Within DFT-HSE06, a Na_Mg-Ti_Mg pair in MgO (charge -1, spin 1, about C2v symmetry, nucleus: Na with 6 O at 2.21 to 2.23 Å, part of the defect, 2.96 Å from the atom with the most spin) (remark: the isotropic part lacks core polarization) is found to have an isotropic hyperfine constant A_iso of ²³Na of -0.03 MHz and an axial component (A∥ − A_iso)/2 of the sodium-23 hyperfine tensor of 0.77 MHz.